Calculated properties

r2SCAN+U predicts that La₂CoGaO₆ (R3̄) has a magnetic moment per atom of 0.00 μB/atom.